| compound | space group | system | theory | remark | workfunction [eV] |
|---|---|---|---|---|---|
| Au | - | (111)-oriented slab, ca. 12 Å thick, outermost gold exchanged for platinum | r²SCAN | - | 5.8 |
| FeB-type TiSi | Pnma | (100) surface, 9.8 Å film | r²SCAN | - | 2.9 |
| Ni2P2As3F3 | Cm, No. 8 | atomically thin sheet, 1-layer | LDA | doubtful | 4.9 |
| AuCuSn2 | P-3m1 | (10-10) surface, 7.5 Å film | GGA-PBE | - | 4.2 |